{"compound": "RbAuC2(110) slab", "space_group": "#123", "system": "15.8 Å thick film", "method": "PET-OMat-S (machine-learned potential)", "surface energy [J/m2]": 0.09}
{"compound": "MgPd5Ag4(110) slab", "space_group": "#123", "system": "4.5 Å thick film", "method": "r²SCAN", "density of states within about 0.2 eV of the Fermi level [states/eV per atom]": 0.446}
{"compound": "LaCu2GaGe", "space_group": "#129", "system": "Al_Ga defect, 25% Al-doped", "method": "LDA", "density of states within about 0.4 eV of the Fermi level [states/eV per atom]": 0.428}
{"compound": "MgLaPd2Ga", "space_group": "I-4m2", "system": "Ge substituting for Ga, 1 in 5", "method": "r²SCAN", "lattice constant a [Å]": 4.171, "lattice constant c [Å]": 11.76, "mean distance from the doped site to its 8 nearest neighbours [Å]": 2.777, "change in volume per atom [%]": 0.006}
{"compound": "Pb8SeS5Te2", "space_group": "#42", "method": "EV93", "remark": "doubtful", "mean electron effective mass [m_e]": 0.48}
{"compound": "BaRhO6I", "space_group": "#149", "system": "neutral H_i defect, 27-atom supercell", "method": "r²SCAN", "net spin moment of the cell [μB]": 1, "largest spin moment on one atom [μB]": 0.143}
{"compound": "HgZnS2(010) slab", "space_group": "#33", "system": "11.9 Å thick film", "method": "HSE", "calculated band gap [eV]": 2.32}
{"compound": "Mg3Au2Ge4", "space_group": "C2/m", "method": "HSE", "remark": "doubtful", "density of states within about 0.4 eV of the Fermi level [states/eV per atom]": 0.271}
{"compound": "NiBiSe(001) slab", "space_group": "#198", "system": "12.3 Å thick film", "method": "optB86b-vdW", "work function [eV]": 4.53}
{"compound": "Ga4PAs2Sb", "space_group": "#6", "system": "neutral Sb_As defect (site 1 of 2), 32-atom cell, chemical potentials of the pure elements", "method": "r²SCAN", "formation energy [eV]": 0.62}
{"compound": "AgPb4", "space_group": "#68", "method": "PET-OMAD-S (machine-learned potential)", "formation energy [eV/atom]": 0.06}
{"compound": "TaCo6Al", "space_group": "#123", "method": "optPBE-vdW", "density of states within about 0.4 eV of the Fermi level [states/eV per atom]": 1.389, "spin polarisation near the Fermi level [%]": -18.68, "largest spin moment on one atom [μB]": 0.836}
{"compound": "Fe5Pt4Ni", "space_group": "#47", "method": "GGA-PBEsol", "volume [Å³/atom]": 12.9}
{"compound": "Co2AlSi2", "space_group": "#164", "system": "vanadium on the Al site, 1 of 6 replaced", "method": "r²SCAN", "density of states within about 0.4 eV of the Fermi level [states/eV per atom]": 0.293}
{"compound": "A15 W3Si", "space_group": "#223", "system": "Ge_Si defect, 12.5% Ge-doped", "method": "HSE", "density of states within about 0.4 eV of the Fermi level [states/eV per atom]": 0.354}
{"compound": "TaNbN2", "space_group": "#187", "method": "vdW-DF-cx", "density of states within about 0.2 eV of the Fermi level [states/eV per atom]": 0.077}
{"compound": "RuRh2Pt6", "space_group": "C2/m", "system": "(100) surface, 8.2 Å film", "method": "HSE", "remark": "doubtful: it includes the strain energy of another functional's geometry", "surface energy [J/m2]": 2.26}
{"compound": "Pt3Ni", "system": "film with its surfaces parallel to the (100) planes, ca. 8 Å thick, outermost nickel exchanged for tungsten", "method": "PBEsol+DMFT", "largest lasting moment of a d shell in the paramagnet [μB]": 0.320, "largest instantaneous moment of a d shell [μB]": 1.046, "mass enhancement of the quasiparticles": 1.227}
{"compound": "Ta3W2Mo2", "space_group": "#2", "method": "HSE", "density of states within about 0.2 eV of the Fermi level [states/eV per atom]": 0.530}
{"compound": "YAgZrS4", "space_group": "#74", "method": "DD-r²SCANH", "calculated widest gap near the Fermi level [eV]": 1.696, "calculated gap between filled and empty levels [eV]": 1.696}
{"compound": "Sn2Se3Te", "space_group": "Pm", "method": "HSE06+D3", "calculated band gap [eV]": 0.48}
{"compound": "Na3CrCl6", "space_group": "#163", "method": "LDA", "largest spin moment on one atom [μB]": 3.136}
{"compound": "Cs2BiF6", "space_group": "Fm-3m", "method": "HSE", "remark": "doubtful: it includes the strain energy of another functional's geometry", "formation energy [eV/atom]": -2.42}
{"compound": "Ru2CoCuAl4(110) slab", "space_group": "#99", "system": "4.2 Å thick film", "method": "PET-OMat-S (machine-learned potential)", "surface energy [J/m2]": 1.90}
{"compound": "Ti6In2N", "system": "(111) film, about 10 Å thick (on the ordered crystal's own axes), with Fe for the outermost In", "method": "PBEsol+DMFT", "largest lasting moment of a d shell in the paramagnet [μB]": 0.374, "largest instantaneous moment of a d shell [μB]": 1.850, "mass enhancement of the quasiparticles": 1.347}
{"compound": "Pd7InSb2As2", "space_group": "C2/m", "system": "(001) surface, 15.1 Å film", "method": "SCAN+rVV10", "calculated band gap [eV]": 0.00}
{"compound": "V5RuGa2", "space_group": "#115", "system": "Nb_V defect (site 1 of 2), 1 of 20 replaced", "method": "r²SCAN", "lattice constant a [Å]": 4.735, "lattice constant c [Å]": 4.811, "mean distance from the doped site to its 14 nearest neighbours [Å]": 2.796, "change in volume per atom [%]": 1.382}
{"compound": "CaNiGa4", "space_group": "Pmma", "system": "neutral Ca interstitial, 24-atom cell, from the pure elements", "method": "PET-OMat-S (machine-learned potential)", "formation energy [eV]": 2.95}
{"compound": "Ti3Ni4", "space_group": "#148", "system": "Rh_Ni defect (14-fold site), 1 of 16 replaced", "method": "LDA", "remark": "doubtful: it includes the strain energy of another functional's geometry", "substitution energy [eV]": -0.87}
{"compound": "Cs3Ag2Cl3Br2", "space_group": "I4/mmm", "system": "(100) surface, 7.7 Å film", "method": "r²SCAN", "calculated band gap [eV]": 2.84}
{"compound": "TaMo3C2N2", "space_group": "#187", "method": "SCAN+rVV10", "density of states within about 0.4 eV of the Fermi level [states/eV per atom]": 0.246}
{"compound": "C15 LaCo2", "space_group": "#227", "method": "HSE", "calculated band gap [eV]": 0.00}